Simulation summary

The reaction O(g) → O(surface) on 4H-SiC(000-1) surface with every top C atom bearing one H, once 24.4 O/nm² have been adsorbed (0.98 nm² surface cell) was studied in r2SCAN+rVV10 (remark: this method missed its lab check on metals; a rebuilt layer, which a real surface needn't reach; on the hexagonally stacked one of this polytype's two terraces), where its mean reaction energy (from zero up to this coverage) equals -5.97 eV. Within RPBE//r2SCAN+rVV10, the reaction H2O(g) → O(surface) + H2(g) on O adsorbed at 7.2 per nm² on Cl-terminated Ge(111) (one Cl on each top Ge) (1.25 nm² surface cell) (remark: r2SCAN+rVV10 missed its lab check on metals; a rebuilt layer, which a real surface needn't reach) is found to have a mean reaction energy (from zero up to this coverage) of 0.68 eV. The reaction H(g) → H(surface) on H-adsorbed monolayer MoS₂ at a coverage of 1.4 H nm⁻² (1.40 nm² surface cell) was studied in RPBE//r2SCAN+rVV10 (remark: not checked against measurements), where its mean reaction energy (from zero up to this coverage) equals -0.87 eV. The reaction HF(g) → F(surface) + 1/2 H2(g) on Rh(100) surface carrying 27.9 adsorbed fluorine atoms per nm², with no termination before adsorption (1.15 nm² surface cell) was studied in r2SCAN+rVV10 (remark: this method missed its lab check; a rebuilt layer, which a real surface needn't reach; its electronic state is in doubt; r2SCAN+rVV10's magnetism here may be an artefact), where its mean reaction energy (from zero up to this coverage) equals 0.35 eV. Within rev-vdW-DF2//r2SCAN+rVV10, the reaction OH(surface) + HBr(g) → Br(surface) + H2O(g) on rearranged model of amorphous Al₂O₃ with OH termination in which bromine replaces 1.8 OH groups per square nanometer (1.11 nm² surface cell) (remark: not checked against measurements; a rebuilt layer, which a real surface needn't reach; one patch of a glass that a learned potential made) is found to have a mean reaction energy (from 0.9 per nm² up to this coverage) of 0.26 eV. Within RPBE//r2SCAN+rVV10, the reaction HI(g) → I(surface) + 1/2 H2(g) on InP(110) surface carrying 1.4 adsorbed iodine atoms per nm², with no adsorbates beforehand (1.47 nm² surface cell) (remark: r2SCAN+rVV10 missed its lab check on metals) is found to have a mean reaction energy (from zero up to this coverage) of -0.67 eV. The reaction HBr(g) → HBr(surface, split or whole) on tetragonal SrTiO₃(001) with SrO termination, initially bare, after uptake of 0.8 HBr/nm² (1.21 nm² surface cell) was studied in r2SCAN+rVV10 (remark: not checked against measurements), where its mean reaction energy (from zero up to this coverage) equals -2.87 eV. Within HSE06//r2SCAN+rVV10, the reaction O(g) → O(surface) on initially bare Si0.5Ge0.5(100), with buckled dimers (p(2×2)), after adsorbing 3.3 O per nm² (1.23 nm² cell) (remark: r2SCAN+rVV10 missed its lab check on metals; a rebuilt layer, which a real surface needn't reach; one random arrangement of the alloy) is found to have a mean reaction energy (from zero up to this coverage) of -6.52 eV. The reaction HCl(g) → Cl(surface) + 1/2 H2(g) on Pd(111) surface carrying 5.1 adsorbed chlorine atoms per nm², with no termination before adsorption (0.79 nm² surface cell) was studied in r2SCAN+rVV10 (remark: this method missed its lab check; its electronic state is in doubt; r2SCAN+rVV10's magnetism here may be an artefact), where its mean reaction energy (from zero up to this coverage) equals -1.10 eV. The reaction HF(g) → HF(surface, split or whole) on GaN(10-10) (one NH₂ per top Ga, one H per top N) after HF adsorption of 2.0 nm⁻² (0.99 nm² surface cell) was studied in RPBE//r2SCAN+rVV10 (remark: not checked against measurements), where its mean reaction energy (from zero up to this coverage) equals -1.18 eV and its mean reaction energy (from 1.0 per nm² up to this coverage) equals -1.31 eV. Within rev-vdW-DF2//r2SCAN+rVV10, the reaction 1/2 F2(g) → F(surface) on Si(111) terminated with 1 ML F (one per top Si atom) and carrying an extra 3.5 F/nm² (1.15 nm² surface cell) (remark: r2SCAN+rVV10 missed its lab check on metals; a rebuilt layer, which a real surface needn't reach) is found to have a mean reaction energy (from zero up to this coverage) of -3.62 eV and a mean reaction energy (from 1.7 per nm² up to this coverage) of -4.02 eV. Within r2SCAN+rVV10, the reaction O(surface) + 2 HF(g) → 2 F(surface) + H2O(g) on initially clean rutile GeO₂(110) with 1.9 O atoms per nm² each replaced by 2 F atoms (1.07 nm² surface cell) (remark: not checked against measurements; sensitive to the slab's thickness) is found to have a mean reaction energy (from zero up to this coverage) of -1.69 eV and a mean reaction energy (from 0.9 per nm² up to this coverage) of -1.70 eV.